A hydroxyl's O at interstitial H (charge -1; with two electrons trapped on metals) in amorphous InGaZnO4 of low density (5.24 g/cm³) was studied in LAK on r²SCAN geometries (remark: such values missed their lab check; a learned potential made the glass; some sites may ionize in a larger cell; some sites aren't minima in HSE06; most sites include a lasting rearrangement of the glass; most sites are probably less stable than at charge +1), where its size of the quadrupole coupling C_Q of ¹⁷O (mean over the 3 sites where it's bonded to 3 In) equals 5.84 MHz, its absolute value of C_Q(¹⁷O), averaged over the 6 sites with 1 In + 1 Ga coordination equals 6.19 MHz, its absolute value of C_Q(¹⁷O), averaged over the 6 sites with 1 In + 1 Zn coordination equals 6.68 MHz and its absolute value of C_Q(¹⁷O), averaged over the 3 sites with 1 In + 2 Zn coordination equals 6.11 MHz.

Within r2SCAN, the O atom (of those within 4 Å) whose 1s level changes most at an O vacancy (charge +2) in amorphous In-Ga-Zn oxide (In:Ga:Zn = 1:2:1) (remark: such values missed their lab check; a learned potential made the glass; some sites include a lasting rearrangement of the glass) is found to have an unsigned ¹⁷O QCC (C_Q), avg. of 16 sites of 4.08 MHz, a smallest absolute ¹⁷O NQCC (C_Q) of 16 oxygen sites of 1.73 MHz, a 16-site maximum of the magnitude of C_Q = eQV_zz/h for O-17 of 5.92 MHz and a standard deviation (1σ) of the magnitude of the ¹⁷O quadrupolar coupling constant C_Q over 16 sites of 1.36 MHz.

Within HSE06 on r²SCAN geometries, the O atom (of those within 4 Å) whose 1s level changes most at an O vacancy (charge 0) in amorphous In-Ga-Zn oxide (In:Ga:Zn = 4:2:3) (remark: such values missed their lab check; a learned potential made the glass; some sites may ionize in a larger cell; some sites include a lasting rearrangement of the glass) is found to have an unsigned ¹⁷O QCC (C_Q), avg. of 19 sites of 3.63 MHz, a smallest absolute ¹⁷O NQCC (C_Q) of 19 oxygen sites of 1.83 MHz, a 19-site maximum of the magnitude of C_Q = eQV_zz/h for O-17 of 5.39 MHz, a standard deviation (1σ) of the magnitude of the ¹⁷O quadrupolar coupling constant C_Q over 19 sites of 1.12 MHz, an absolute value of C_Q(¹⁷O), averaged over the 3 sites with 3 In + 1 Zn coordination of 2.74 MHz and a size of the quadrupole coupling C_Q of ¹⁷O (mean over the 3 sites where it's bonded to 1 In, 1 Ga and 1 Zn) of 4.71 MHz.

Within r2SCAN, the O atom (of those within 4 Å) whose 1s level changes most at interstitial H (charge -1) in amorphous ternary oxide containing indium and gallium in a mole ratio of 3 to 1 (remark: such values missed their lab check; a learned potential made the glass; some sites aren't minima in HSE06; some sites include a lasting rearrangement of the glass; most sites probably have a lower form) is found to have an unsigned ¹⁷O QCC (C_Q), avg. of 16 sites of 4.30 MHz, a smallest absolute ¹⁷O NQCC (C_Q) of 16 oxygen sites of 2.26 MHz, a 16-site maximum of the magnitude of C_Q = eQV_zz/h for O-17 of 6.30 MHz, a standard deviation (1σ) of the magnitude of the ¹⁷O quadrupolar coupling constant C_Q over 16 sites of 1.36 MHz, an absolute value of C_Q(¹⁷O), averaged over the 5 sites with 2 In + 1 Ga coordination of 5.09 MHz and a size of the quadrupole coupling C_Q of ¹⁷O (mean over the 3 sites where it's bonded to 3 In) of 5.05 MHz.

A hydroxyl's O at interstitial H (charge -1; with two electrons trapped on metals) in amorphous In-Ga-Zn oxide (In:Ga:Zn = 2:1:2) was studied in LAK on r²SCAN geometries (remark: such values missed their lab check; a learned potential made the glass; most sites may ionize in a larger cell; some sites aren't minima in HSE06; most sites include a lasting rearrangement of the glass; most sites are probably less stable than at charge +1), where its unsigned ¹⁷O QCC (C_Q), avg. of 16 sites equals 5.55 MHz, its smallest absolute ¹⁷O NQCC (C_Q) of 16 oxygen sites equals 3.89 MHz, its 16-site maximum of the magnitude of C_Q = eQV_zz/h for O-17 equals 7.31 MHz, its standard deviation (1σ) of the magnitude of the ¹⁷O quadrupolar coupling constant C_Q over 16 sites equals 1.12 MHz, its absolute value of C_Q(¹⁷O), averaged over the 3 sites with 2 In + 1 Zn coordination equals 5.49 MHz and its absolute value of C_Q(¹⁷O), averaged over the 3 sites with 1 In + 1 Zn coordination equals 5.72 MHz.

Within LAK on r²SCAN geometries, the O atom (of those within 4 Å) whose 1s level changes most at an O vacancy (charge 0) in amorphous ternary oxide containing indium and gallium in a mole ratio of 2 to 1 (remark: such values missed their lab check; a learned potential made the glass; some sites may ionize in a larger cell; some sites include a lasting rearrangement of the glass) is found to have an unsigned ¹⁷O QCC (C_Q), avg. of 6 sites of 4.01 MHz, a smallest absolute ¹⁷O NQCC (C_Q) of 6 oxygen sites of 2.22 MHz, a 6-site maximum of the magnitude of C_Q = eQV_zz/h for O-17 of 5.04 MHz and a standard deviation (1σ) of the magnitude of the ¹⁷O quadrupolar coupling constant C_Q over 6 sites of 1.04 MHz.

Within r2SCAN, the O atom (of those within 4 Å) whose 1s level changes most at interstitial H (charge -1) in amorphous ternary oxide containing indium and zinc in a mole ratio of 1 to 1 (remark: such values missed their lab check; a learned potential made the glass; some sites may ionize in a larger cell; some sites include a lasting rearrangement of the glass; most sites probably have a lower form) is found to have an unsigned ¹⁷O QCC (C_Q), avg. of 16 sites of 3.20 MHz, a smallest absolute ¹⁷O NQCC (C_Q) of 16 oxygen sites of 1.40 MHz, a 16-site maximum of the magnitude of C_Q = eQV_zz/h for O-17 of 5.97 MHz, a standard deviation (1σ) of the magnitude of the ¹⁷O quadrupolar coupling constant C_Q over 16 sites of 1.24 MHz, an absolute value of C_Q(¹⁷O), averaged over the 3 sites with 2 In + 1 Zn coordination of 5.23 MHz and an absolute value of C_Q(¹⁷O), averaged over the 4 sites with 2 In + 2 Zn coordination of 2.27 MHz.

The O atom (of those within 4 Å) whose 1s level changes most at interstitial H (charge -1) in amorphous ternary oxide containing indium and zinc in a mole ratio of 1 to 5 was studied in LAK on r²SCAN geometries (remark: such values missed their lab check; a learned potential made the glass; most sites probably have a lower form), where its unsigned ¹⁷O QCC (C_Q), avg. of 8 sites equals 2.82 MHz, its smallest absolute ¹⁷O NQCC (C_Q) of 8 oxygen sites equals 1.81 MHz, its 8-site maximum of the magnitude of C_Q = eQV_zz/h for O-17 equals 5.13 MHz and its standard deviation (1σ) of the magnitude of the ¹⁷O quadrupolar coupling constant C_Q over 8 sites equals 1.06 MHz.

Within HSE06 on r²SCAN geometries, a hydroxyl's O at interstitial H (charge -1; with two electrons trapped on metals) in amorphous ternary oxide containing gallium and zinc in a mole ratio of 1 to 5 (remark: such values missed their lab check; a learned potential made the glass; some sites may ionize in a larger cell; most sites include a lasting rearrangement of the glass; most sites are probably less stable than at charge +1) is found to have an unsigned ¹⁷O QCC (C_Q), avg. of 8 sites of 5.38 MHz, a smallest absolute ¹⁷O NQCC (C_Q) of 8 oxygen sites of 4.73 MHz, a 8-site maximum of the magnitude of C_Q = eQV_zz/h for O-17 of 6.86 MHz and a standard deviation (1σ) of the magnitude of the ¹⁷O quadrupolar coupling constant C_Q over 8 sites of 0.69 MHz.

Within r2SCAN, a hydroxyl's O at interstitial H (charge +1) in amorphous In-Ga-Zn oxide (In:Ga:Zn = 2:2:1) (remark: such values missed their lab check; a learned potential made the glass; some sites include a lasting rearrangement of the glass) is found to have an unsigned ¹⁷O QCC (C_Q), avg. of 32 sites of 5.56 MHz, a smallest absolute ¹⁷O NQCC (C_Q) of 32 oxygen sites of 2.76 MHz, a 32-site maximum of the magnitude of C_Q = eQV_zz/h for O-17 of 7.32 MHz, a standard deviation (1σ) of the magnitude of the ¹⁷O quadrupolar coupling constant C_Q over 32 sites of 0.93 MHz, a size of the quadrupole coupling C_Q of ¹⁷O (mean over the 3 sites where it's bonded to 2 Ga) of 5.76 MHz and an absolute value of C_Q(¹⁷O), averaged over the 3 sites with 1 Ga + 1 Zn coordination of 6.36 MHz.

Within r2SCAN, the O atom (of those within 4 Å) whose 1s level changes most at an O vacancy holding one H (charge +1) in amorphous In-Ga oxide (In:Ga = 1:2) (remark: such values missed their lab check; a learned potential made the glass; some sites include a lasting rearrangement of the glass) is found to have an unsigned ¹⁷O QCC (C_Q), avg. of 6 sites of 5.45 MHz, a smallest absolute ¹⁷O NQCC (C_Q) of 6 oxygen sites of 3.27 MHz, a 6-site maximum of the magnitude of C_Q = eQV_zz/h for O-17 of 6.72 MHz and a standard deviation (1σ) of the magnitude of the ¹⁷O quadrupolar coupling constant C_Q over 6 sites of 1.19 MHz.

A hydroxyl's O at interstitial H (charge -1; with two electrons trapped on metals) in amorphous indium gallium zinc oxide with an atomic ratio of In:Ga:Zn = 5:1:6 was studied in LAK on r²SCAN geometries (remark: such values missed their lab check; a learned potential made the glass; most sites may ionize in a larger cell; some sites aren't minima in HSE06; most sites include a lasting rearrangement of the glass; most sites are probably less stable than at charge +1), where its absolute value of C_Q(¹⁷O), averaged over the 4 sites with 1 In + 2 Zn coordination equals 5.26 MHz.

Within HSE06 on r²SCAN geometries, a hydroxyl's O at interstitial H (charge +1) in amorphous ternary oxide containing indium and zinc in a mole ratio of 1 to 2 (remark: such values missed their lab check; a learned potential made the glass; some sites aren't minima in HSE06; some sites include a lasting rearrangement of the glass) is found to have an unsigned ¹⁷O QCC (C_Q), avg. of 8 sites of 5.04 MHz, a smallest absolute ¹⁷O NQCC (C_Q) of 8 oxygen sites of 3.03 MHz, a 8-site maximum of the magnitude of C_Q = eQV_zz/h for O-17 of 6.75 MHz and a standard deviation (1σ) of the magnitude of the ¹⁷O quadrupolar coupling constant C_Q over 8 sites of 1.46 MHz.

Within r2SCAN, the O atom (of those within 4 Å) whose 1s level changes most at an O vacancy (charge 0) in amorphous In-Ga-Zn oxide (In:Ga:Zn = 2:3:1) (remark: such values missed their lab check; a learned potential made the glass; some sites may ionize in a larger cell) is found to have an unsigned ¹⁷O QCC (C_Q), avg. of 7 sites of 4.09 MHz, a smallest absolute ¹⁷O NQCC (C_Q) of 7 oxygen sites of 2.96 MHz, a 7-site maximum of the magnitude of C_Q = eQV_zz/h for O-17 of 5.63 MHz and a standard deviation (1σ) of the magnitude of the ¹⁷O quadrupolar coupling constant C_Q over 7 sites of 0.93 MHz.

Within LAK on r²SCAN geometries, the O atom (of those within 4 Å) whose 1s level changes most at an O vacancy holding one H (charge +1) in amorphous indium gallium zinc oxide with an atomic ratio of In:Ga:Zn = 1:4:1 (remark: such values missed their lab check; a learned potential made the glass; some sites include a lasting rearrangement of the glass) is found to have an unsigned ¹⁷O QCC (C_Q), avg. of 6 sites of 4.57 MHz, a smallest absolute ¹⁷O NQCC (C_Q) of 6 oxygen sites of 3.54 MHz, a 6-site maximum of the magnitude of C_Q = eQV_zz/h for O-17 of 5.75 MHz and a standard deviation (1σ) of the magnitude of the ¹⁷O quadrupolar coupling constant C_Q over 6 sites of 0.79 MHz.

The O atom (of those within 4 Å) whose 1s level changes most at interstitial H (charge -1) in amorphous indium gallium zinc oxide with an atomic ratio of In:Ga:Zn = 10:1:1 was studied in LAK on r²SCAN geometries (remark: such values missed their lab check; a learned potential made the glass; some sites include a lasting rearrangement of the glass; most sites probably have a lower form), where its size of the quadrupole coupling C_Q of ¹⁷O (mean over the 3 sites where it's bonded to 4 In) equals 1.72 MHz.

The O atom (of those within 4 Å) whose 1s level changes most at interstitial H (charge -1) in amorphous indium gallium zinc oxide with an atomic ratio of In:Ga:Zn = 1:3:2 was studied in HSE06 on r²SCAN geometries (remark: such values missed their lab check; a learned potential made the glass; some sites aren't minima in HSE06; some sites include a lasting rearrangement of the glass; most sites probably have a lower form), where its size of the quadrupole coupling C_Q of ¹⁷O (mean over the 3 sites where it's bonded to 1 In, 1 Ga and 2 Zn) equals 3.03 MHz.

The O atom (of those within 4 Å) whose 1s level changes most at an O vacancy holding one H (charge -1; with two electrons trapped on metals) in amorphous Ga-Zn oxide (Ga:Zn = 5:1) was studied in r2SCAN (remark: such values missed their lab check; a learned potential made the glass; most sites are probably less stable than at charge +1), where its unsigned ¹⁷O QCC (C_Q), avg. of 6 sites equals 4.51 MHz, its smallest absolute ¹⁷O NQCC (C_Q) of 6 oxygen sites equals 2.12 MHz, its 6-site maximum of the magnitude of C_Q = eQV_zz/h for O-17 equals 5.82 MHz and its standard deviation (1σ) of the magnitude of the ¹⁷O quadrupolar coupling constant C_Q over 6 sites equals 1.33 MHz.

Within HSE06 on r²SCAN geometries, the O atom (of those within 4 Å) whose 1s level changes most at an O vacancy (charge 0) in amorphous indium gallium zinc oxide with an atomic ratio of In:Ga:Zn = 2:1:1 (remark: such values missed their lab check; a learned potential made the glass; some sites may ionize in a larger cell; some sites include a lasting rearrangement of the glass) is found to have an absolute value of C_Q(¹⁷O), averaged over the 4 sites with 2 In + 1 Zn coordination of 4.74 MHz.

The O atom (of those within 4 Å) whose 1s level changes most at an O vacancy holding two H (charge 0) in amorphous indium gallium zinc oxide with an atomic ratio of In:Ga:Zn = 3:1:2 was studied in HSE06 on r²SCAN geometries (remark: such values missed their lab check; a learned potential made the glass; some sites include a lasting rearrangement of the glass), where its unsigned ¹⁷O QCC (C_Q), avg. of 5 sites equals 3.81 MHz, its smallest absolute ¹⁷O NQCC (C_Q) of 5 oxygen sites equals 1.69 MHz, its 5-site maximum of the magnitude of C_Q = eQV_zz/h for O-17 equals 6.22 MHz and its standard deviation (1σ) of the magnitude of the ¹⁷O quadrupolar coupling constant C_Q over 5 sites equals 1.99 MHz.

Within HSE06 on r²SCAN geometries, the O atom (of those within 4 Å) whose 1s level changes most at an O vacancy (charge +2) in amorphous indium gallium zinc oxide with an atomic ratio of In:Ga:Zn = 2:1:3 (remark: such values missed their lab check; a learned potential made the glass; some sites include a lasting rearrangement of the glass) is found to have an unsigned ¹⁷O QCC (C_Q), avg. of 8 sites of 2.37 MHz, a smallest absolute ¹⁷O NQCC (C_Q) of 8 oxygen sites of 1.36 MHz, a 8-site maximum of the magnitude of C_Q = eQV_zz/h for O-17 of 4.41 MHz and a standard deviation (1σ) of the magnitude of the ¹⁷O quadrupolar coupling constant C_Q over 8 sites of 1.06 MHz.

The O atom (of those within 4 Å) whose 1s level changes most at an O vacancy (charge +2) in amorphous ternary oxide containing gallium and zinc in a mole ratio of 1 to 2 was studied in HSE06 on r²SCAN geometries (remark: such values missed their lab check; a learned potential made the glass; most sites include a lasting rearrangement of the glass), where its unsigned ¹⁷O QCC (C_Q), avg. of 7 sites equals 3.64 MHz, its smallest absolute ¹⁷O NQCC (C_Q) of 7 oxygen sites equals 2.41 MHz, its 7-site maximum of the magnitude of C_Q = eQV_zz/h for O-17 equals 5.47 MHz and its standard deviation (1σ) of the magnitude of the ¹⁷O quadrupolar coupling constant C_Q over 7 sites equals 1.35 MHz.

Within r2SCAN, the O atom (of those within 4 Å) whose 1s level changes most at an O vacancy holding two H (charge 0) in amorphous indium gallium zinc oxide with an atomic ratio of In:Ga:Zn = 1:3:6 (remark: such values missed their lab check; a learned potential made the glass; some sites include a lasting rearrangement of the glass) is found to have an unsigned ¹⁷O QCC (C_Q), avg. of 4 sites of 3.32 MHz, a smallest absolute ¹⁷O NQCC (C_Q) of 4 oxygen sites of 2.48 MHz, a 4-site maximum of the magnitude of C_Q = eQV_zz/h for O-17 of 4.43 MHz and a standard deviation (1σ) of the magnitude of the ¹⁷O quadrupolar coupling constant C_Q over 4 sites of 0.83 MHz.

A hydroxyl's O at interstitial H (charge -1; with two electrons trapped on metals) in amorphous indium gallium zinc oxide with an atomic ratio of In:Ga:Zn = 4:1:1 was studied in r2SCAN (remark: such values missed their lab check; a learned potential made the glass; some sites may ionize in a larger cell; some sites aren't minima in HSE06; some sites include a lasting rearrangement of the glass; most sites are probably less stable than at charge +1), where its unsigned ¹⁷O QCC (C_Q), avg. of 16 sites equals 5.42 MHz, its smallest absolute ¹⁷O NQCC (C_Q) of 16 oxygen sites equals 2.75 MHz, its 16-site maximum of the magnitude of C_Q = eQV_zz/h for O-17 equals 7.32 MHz, its standard deviation (1σ) of the magnitude of the ¹⁷O quadrupolar coupling constant C_Q over 16 sites equals 1.25 MHz, its size of the quadrupole coupling C_Q of ¹⁷O (mean over the 3 sites where it's bonded to 2 In) equals 5.45 MHz and its absolute value of C_Q(¹⁷O), averaged over the 3 sites with 2 In + 1 Zn coordination equals 4.09 MHz.

The O atom (of those within 4 Å) whose 1s level changes most at an O vacancy holding one H (charge +1) in amorphous In-Zn oxide (In:Zn = 2:1) was studied in HSE06 on r²SCAN geometries (remark: such values missed their lab check; a learned potential made the glass; some sites include a lasting rearrangement of the glass), where its unsigned ¹⁷O QCC (C_Q), avg. of 6 sites equals 3.35 MHz, its smallest absolute ¹⁷O NQCC (C_Q) of 6 oxygen sites equals 1.80 MHz, its 6-site maximum of the magnitude of C_Q = eQV_zz/h for O-17 equals 5.77 MHz and its standard deviation (1σ) of the magnitude of the ¹⁷O quadrupolar coupling constant C_Q over 6 sites equals 1.59 MHz.

Within LAK on r²SCAN geometries, the O atom (of those within 4 Å) whose 1s level changes most at interstitial H (charge -1) in amorphous indium gallium zinc oxide with an atomic ratio of In:Ga:Zn = 5:1:3 (remark: such values missed their lab check; a learned potential made the glass; some sites include a lasting rearrangement of the glass; most sites probably have a lower form) is found to have an unsigned ¹⁷O QCC (C_Q), avg. of 16 sites of 3.05 MHz, a smallest absolute ¹⁷O NQCC (C_Q) of 16 oxygen sites of 0.74 MHz, a 16-site maximum of the magnitude of C_Q = eQV_zz/h for O-17 of 5.37 MHz, a standard deviation (1σ) of the magnitude of the ¹⁷O quadrupolar coupling constant C_Q over 16 sites of 1.58 MHz, an absolute value of C_Q(¹⁷O), averaged over the 3 sites with 2 In + 2 Zn coordination of 1.95 MHz and a size of the quadrupole coupling C_Q of ¹⁷O (mean over the 3 sites where it's bonded to 4 In) of 2.22 MHz.

The O atom (of those within 4 Å) whose 1s level changes most at interstitial H (charge -1) in amorphous ternary oxide containing indium and zinc in a mole ratio of 5 to 1 was studied in LAK on r²SCAN geometries (remark: such values missed their lab check; a learned potential made the glass; some sites include a lasting rearrangement of the glass; most sites probably have a lower form), where its unsigned ¹⁷O QCC (C_Q), avg. of 8 sites equals 2.94 MHz, its smallest absolute ¹⁷O NQCC (C_Q) of 8 oxygen sites equals 1.63 MHz, its 8-site maximum of the magnitude of C_Q = eQV_zz/h for O-17 equals 5.27 MHz, its standard deviation (1σ) of the magnitude of the ¹⁷O quadrupolar coupling constant C_Q over 8 sites equals 1.30 MHz, its size of the quadrupole coupling C_Q of ¹⁷O (mean over the 3 sites where it's bonded to 3 In) equals 4.06 MHz and its absolute value of C_Q(¹⁷O), averaged over the 3 sites with 3 In + 1 Zn coordination equals 2.46 MHz.

The O atom (of those within 4 Å) whose 1s level changes most at an O vacancy (charge +2) in amorphous ternary oxide containing indium and gallium in a mole ratio of 1 to 5 was studied in r2SCAN (remark: such values missed their lab check; a learned potential made the glass; some sites aren't minima in HSE06; some sites include a lasting rearrangement of the glass), where its unsigned ¹⁷O QCC (C_Q), avg. of 8 sites equals 5.23 MHz, its smallest absolute ¹⁷O NQCC (C_Q) of 8 oxygen sites equals 2.90 MHz, its 8-site maximum of the magnitude of C_Q = eQV_zz/h for O-17 equals 7.01 MHz and its standard deviation (1σ) of the magnitude of the ¹⁷O quadrupolar coupling constant C_Q over 8 sites equals 1.54 MHz.

Within HSE06 on r²SCAN geometries, a hydroxyl's O at interstitial H (charge +1) in amorphous ternary oxide containing indium and gallium in a mole ratio of 1 to 1 (remark: such values missed their lab check; a learned potential made the glass; some sites include a lasting rearrangement of the glass) is found to have a size of the quadrupole coupling C_Q of ¹⁷O (mean over the 3 sites where it's bonded to 3 In) of 5.29 MHz and an absolute value of C_Q(¹⁷O), averaged over the 4 sites with 1 In + 1 Ga coordination of 5.71 MHz.